Relaxed structures from a DFT study of CH3CHCH2 adsorbed on Al-terminated Ni2Al3(10-11)

They can include metastable forms and reference structures, such as a clean host or a free molecule. Learned potentials proposed many of the starting structures, and made any amorphous part.

A slab (Al60C3H6Ni30), relaxed in rev-vdW-DF2 with the first 50 atoms held:
99
Lattice="11.7163 0 0 -5.5533 10.3166 0 0 0 25" pbc="T T F"
Al 5.361 1.13 6
Al 1.908 3.193 6
Al -1.546 5.256 6
Al 6.716 7.32 6
Al 3.262 9.383 6
Al 2.685 0.572 6.107
Al 8.154 1.882 6.054
Al -0.769 2.635 6.107
Al 4.7 3.946 6.054
Al 7.493 4.698 6.107
Al 1.246 6.009 6.054
Al 4.039 6.762 6.107
Al -2.208 8.072 6.054
Al 0.585 8.825 6.107
Al 6.055 10.136 6.054
Ni 9.837 0.777 7.418
Ni 6.383 2.841 7.418
Ni 2.929 4.904 7.418
Ni -0.524 6.967 7.418
Ni -3.978 9.031 7.418
Ni 7.162 0.221 7.528
Ni 3.708 2.284 7.528
Ni 0.254 4.348 7.528
Ni -3.2 6.411 7.528
Ni 5.063 8.474 7.528
Al 2.598 0.427 8.839
Al -0.856 2.49 8.839
Al 7.407 4.553 8.839
Al 3.953 6.617 8.839
Al 0.499 8.68 8.839
Al 5.391 1.179 8.892
Al 8.184 1.932 8.946
Al 1.937 3.243 8.892
Al 4.73 3.995 8.946
Al -1.517 5.306 8.892
Al 1.276 6.059 8.946
Al 6.746 7.369 8.892
Al -2.178 8.122 8.946
Al 3.292 9.433 8.892
Al 6.085 10.185 8.946
Ni 7.074 0.074 10.257
Ni 3.62 2.138 10.257
Ni 0.166 4.201 10.257
Ni -3.287 6.264 10.257
Ni 4.975 8.328 10.257
Ni 0.945 1.582 10.366
Ni 9.207 3.645 10.366
Ni 5.753 5.708 10.366
Ni 2.299 7.771 10.366
Ni -1.155 9.835 10.366
Al 8.124 1.798 11.643
Al 1.189 5.937 11.636
Al -2.266 8.008 11.639
Al -0.846 2.498 11.705
Al 1.951 3.3 11.738
Al 4.65 3.857 11.652
Al 7.418 4.566 11.698
Al 3.974 6.66 11.727
Al 6.787 7.408 11.74
Al 0.5 8.703 11.714
Al 5.995 10.027 11.709
Al 2.641 0.486 11.78
Al 5.44 1.22 11.754
Al -1.498 5.35 11.778
Al 3.308 9.483 11.761
Ni 0.858 1.398 13.173
Ni 9.093 3.461 13.219
Ni 2.982 4.985 13.242
Ni 5.636 5.529 13.194
Ni 2.182 7.583 13.199
Ni -3.968 9.131 13.227
Ni -1.277 9.65 13.244
Ni 9.922 0.844 13.293
Ni 6.457 2.933 13.261
Ni -0.481 7.061 13.282
Al 5.292 1.156 14.433
Al 7.975 1.533 14.392
Al -0.689 2.72 14.426
Al 1.972 3.123 14.398
Al 4.567 3.705 14.447
Al 7.541 4.843 14.428
Al 1.076 5.695 14.398
Al 6.585 7.408 14.401
Al -2.447 7.773 14.378
Al 0.67 8.951 14.443
Al 3.374 9.307 14.441
Al -1.554 5.242 14.488
Al 4.028 6.757 14.513
Al 2.645 0.473 14.728
Al 6.013 10.088 14.779
C 2.042 0.144 16.653
C 0.505 0.172 16.652
H -3.186 9.411 16.81
H 0.157 1.198 16.887
H 6.233 9.83 17.427
H 2.417 2.082 17.58
H 3.774 0.948 17.738
C 2.674 1.02 17.735
H 2.312 0.742 18.742

A slab (Al60C3H6Ni30), relaxed in rev-vdW-DF2 with the first 50 atoms held:
99
Lattice="11.7163 0 0 -5.5533 10.3166 0 0 0 25" pbc="T T F"
Al 5.361 1.13 6
Al 1.908 3.193 6
Al -1.546 5.256 6
Al 6.716 7.32 6
Al 3.262 9.383 6
Al 2.685 0.572 6.107
Al 8.154 1.882 6.054
Al -0.769 2.635 6.107
Al 4.7 3.946 6.054
Al 7.493 4.698 6.107
Al 1.246 6.009 6.054
Al 4.039 6.762 6.107
Al -2.208 8.072 6.054
Al 0.585 8.825 6.107
Al 6.055 10.136 6.054
Ni 9.837 0.777 7.418
Ni 6.383 2.841 7.418
Ni 2.929 4.904 7.418
Ni -0.524 6.967 7.418
Ni -3.978 9.031 7.418
Ni 7.162 0.221 7.528
Ni 3.708 2.284 7.528
Ni 0.254 4.348 7.528
Ni -3.2 6.411 7.528
Ni 5.063 8.474 7.528
Al 2.598 0.427 8.839
Al -0.856 2.49 8.839
Al 7.407 4.553 8.839
Al 3.953 6.617 8.839
Al 0.499 8.68 8.839
Al 5.391 1.179 8.892
Al 8.184 1.932 8.946
Al 1.937 3.243 8.892
Al 4.73 3.995 8.946
Al -1.517 5.306 8.892
Al 1.276 6.059 8.946
Al 6.746 7.369 8.892
Al -2.178 8.122 8.946
Al 3.292 9.433 8.892
Al 6.085 10.185 8.946
Ni 7.074 0.074 10.257
Ni 3.62 2.138 10.257
Ni 0.166 4.201 10.257
Ni -3.287 6.264 10.257
Ni 4.975 8.328 10.257
Ni 0.945 1.582 10.366
Ni 9.207 3.645 10.366
Ni 5.753 5.708 10.366
Ni 2.299 7.771 10.366
Ni -1.155 9.835 10.366
Al 8.125 1.799 11.643
Al 1.189 5.938 11.636
Al -2.265 8.008 11.64
Al -0.845 2.5 11.708
Al 1.951 3.3 11.736
Al 4.65 3.857 11.651
Al 7.418 4.567 11.699
Al 3.975 6.661 11.728
Al 6.788 7.41 11.735
Al 0.5 8.703 11.714
Al 5.995 10.027 11.71
Al 2.64 0.485 11.78
Al 5.439 1.22 11.755
Al -1.497 5.349 11.778
Al 3.308 9.483 11.762
Ni 0.859 1.397 13.178
Ni 9.093 3.461 13.217
Ni 2.981 4.985 13.24
Ni 5.633 5.526 13.192
Ni 2.183 7.584 13.197
Ni -3.968 9.13 13.233
Ni -1.278 9.648 13.246
Ni 9.924 0.843 13.296
Ni 6.458 2.933 13.261
Ni -0.482 7.062 13.282
Al 5.293 1.155 14.435
Al 7.976 1.532 14.392
Al -0.693 2.719 14.432
Al 1.968 3.128 14.394
Al 4.565 3.701 14.447
Al 7.542 4.847 14.428
Al 1.076 5.699 14.398
Al 6.577 7.408 14.389
Al -2.448 7.771 14.38
Al 0.672 8.951 14.443
Al 3.381 9.303 14.442
Al -1.554 5.242 14.487
Al 4.024 6.753 14.517
Al 2.643 0.471 14.723
Al 6.022 10.092 14.788
C 0.509 0.089 16.683
C 2.051 0.221 16.671
H -3.083 8.392 16.831
H 0.033 1.01 17.062
H 2.359 1.138 17.205
C -2.808 9.347 17.328
H -1.709 9.431 17.305
H 6.345 9.589 17.351
H -3.116 9.225 18.384

A slab (Al60C3H6Ni30), relaxed in rev-vdW-DF2 with the first 50 atoms held:
99
Lattice="11.7163 0 0 -5.5533 10.3166 0 0 0 25" pbc="T T F"
Al 5.361 1.13 6
Al 1.908 3.193 6
Al -1.546 5.256 6
Al 6.716 7.32 6
Al 3.262 9.383 6
Al 2.685 0.572 6.107
Al 8.154 1.882 6.054
Al -0.769 2.635 6.107
Al 4.7 3.946 6.054
Al 7.493 4.698 6.107
Al 1.246 6.009 6.054
Al 4.039 6.762 6.107
Al -2.208 8.072 6.054
Al 0.585 8.825 6.107
Al 6.055 10.136 6.054
Ni 9.837 0.777 7.418
Ni 6.383 2.841 7.418
Ni 2.929 4.904 7.418
Ni -0.524 6.967 7.418
Ni -3.978 9.031 7.418
Ni 7.162 0.221 7.528
Ni 3.708 2.284 7.528
Ni 0.254 4.348 7.528
Ni -3.2 6.411 7.528
Ni 5.063 8.474 7.528
Al 2.598 0.427 8.839
Al -0.856 2.49 8.839
Al 7.407 4.553 8.839
Al 3.953 6.617 8.839
Al 0.499 8.68 8.839
Al 5.391 1.179 8.892
Al 8.184 1.932 8.946
Al 1.937 3.243 8.892
Al 4.73 3.995 8.946
Al -1.517 5.306 8.892
Al 1.276 6.059 8.946
Al 6.746 7.369 8.892
Al -2.178 8.122 8.946
Al 3.292 9.433 8.892
Al 6.085 10.185 8.946
Ni 7.074 0.074 10.257
Ni 3.62 2.138 10.257
Ni 0.166 4.201 10.257
Ni -3.287 6.264 10.257
Ni 4.975 8.328 10.257
Ni 0.945 1.582 10.366
Ni 9.207 3.645 10.366
Ni 5.753 5.708 10.366
Ni 2.299 7.771 10.366
Ni -1.155 9.835 10.366
Al 8.097 1.811 11.635
Al 4.643 3.88 11.639
Al -2.237 7.988 11.643
Al 2.61 0.44 11.699
Al -0.835 2.532 11.725
Al 1.978 3.282 11.738
Al 7.408 4.577 11.714
Al 1.187 5.901 11.709
Al 0.51 8.688 11.706
Al 3.305 9.491 11.738
Al 6.005 10.047 11.652
Al 5.41 1.223 11.778
Al -1.5 5.356 11.761
Al 3.995 6.676 11.778
Al 6.795 7.41 11.753
Ni 9.891 0.859 13.242
Ni 0.828 1.402 13.194
Ni 9.09 3.455 13.198
Ni 2.944 5.001 13.22
Ni 5.631 5.525 13.243
Ni 2.215 7.585 13.179
Ni -1.267 9.65 13.216
Ni 6.428 2.933 13.282
Ni -0.44 7.035 13.292
Ni -3.905 9.121 13.261
Al 2.733 0.711 14.43
Al 7.984 1.566 14.397
Al 1.786 3.275 14.4
Al 4.465 3.649 14.379
Al 7.577 4.823 14.443
Al -1.439 5.184 14.442
Al 6.648 7.346 14.432
Al -2.385 7.727 14.394
Al 0.666 8.911 14.427
Al 3.33 9.312 14.398
Al 5.923 9.896 14.448
Al 5.353 1.115 14.487
Al -0.776 2.636 14.508
Al 4.004 6.659 14.733
Al 1.208 5.952 14.767
C 3.381 6.288 16.626
C 1.844 6.311 16.67
H 1.522 7.361 16.835
H 3.74 5.263 16.851
H 3.838 6.949 17.384
H 1.499 4.374 17.611
C 1.249 5.437 17.774
H 0.15 5.511 17.814
H 1.645 5.714 18.768

A slab (Al60C3H6Ni30), relaxed in rev-vdW-DF2 with the first 50 atoms held:
99
Lattice="11.7163 0 0 -5.5533 10.3166 0 0 0 25" pbc="T T F"
Al 5.361 1.13 6
Al 1.908 3.193 6
Al -1.546 5.256 6
Al 6.716 7.32 6
Al 3.262 9.383 6
Al 2.685 0.572 6.107
Al 8.154 1.882 6.054
Al -0.769 2.635 6.107
Al 4.7 3.946 6.054
Al 7.493 4.698 6.107
Al 1.246 6.009 6.054
Al 4.039 6.762 6.107
Al -2.208 8.072 6.054
Al 0.585 8.825 6.107
Al 6.055 10.136 6.054
Ni 9.837 0.777 7.418
Ni 6.383 2.841 7.418
Ni 2.929 4.904 7.418
Ni -0.524 6.967 7.418
Ni -3.978 9.031 7.418
Ni 7.162 0.221 7.528
Ni 3.708 2.284 7.528
Ni 0.254 4.348 7.528
Ni -3.2 6.411 7.528
Ni 5.063 8.474 7.528
Al 2.598 0.427 8.839
Al -0.856 2.49 8.839
Al 7.407 4.553 8.839
Al 3.953 6.617 8.839
Al 0.499 8.68 8.839
Al 5.391 1.179 8.892
Al 8.184 1.932 8.946
Al 1.937 3.243 8.892
Al 4.73 3.995 8.946
Al -1.517 5.306 8.892
Al 1.276 6.059 8.946
Al 6.746 7.369 8.892
Al -2.178 8.122 8.946
Al 3.292 9.433 8.892
Al 6.085 10.185 8.946
Ni 7.074 0.074 10.257
Ni 3.62 2.138 10.257
Ni 0.166 4.201 10.257
Ni -3.287 6.264 10.257
Ni 4.975 8.328 10.257
Ni 0.945 1.582 10.366
Ni 9.207 3.645 10.366
Ni 5.753 5.708 10.366
Ni 2.299 7.771 10.366
Ni -1.155 9.835 10.366
Al 8.109 1.797 11.627
Al 4.659 3.853 11.64
Al 5.995 10.072 11.643
Al 2.614 0.479 11.74
Al 1.968 3.308 11.727
Al 7.444 4.595 11.736
Al -1.471 5.371 11.701
Al 1.208 5.926 11.661
Al 3.962 6.645 11.702
Al 6.767 7.425 11.744
Al -2.263 7.988 11.661
Al 0.508 8.683 11.717
Al 5.42 1.213 11.753
Al -0.828 2.544 11.77
Al 3.305 9.463 11.781
Ni 5.668 5.545 13.136
Ni 6.404 2.908 13.234
Ni 9.078 3.432 13.212
Ni 2.999 4.992 13.214
Ni -3.928 9.11 13.245
Ni -1.262 9.675 13.174
Ni 9.867 0.831 13.272
Ni 0.813 1.426 13.258
Ni -0.457 7.019 13.319
Ni 2.176 7.555 13.261
Al -1.778 5.346 14.328
Al 7.921 1.544 14.387
Al 2.04 3.137 14.399
Al 6.816 7.23 14.428
Al 5.888 9.81 14.41
Al 2.656 0.551 14.548
Al 5.241 1.176 14.453
Al 4.601 3.805 14.46
Al 7.434 4.634 14.548
Al 1.092 5.652 14.475
Al 4.124 6.804 14.459
Al -2.303 7.93 14.482
Al 0.628 8.949 14.462
Al 3.26 9.328 14.493
Al -0.858 2.578 14.609
C 0.939 4.248 16.102
C -0.341 3.432 16.384
H 1.824 3.61 16.387
H -1.155 4.135 16.651
H 1.102 5.073 16.837
H 0.619 1.7 17.308
C -0.156 2.451 17.546
H 10.631 1.902 17.768
H 0.161 2.966 18.472
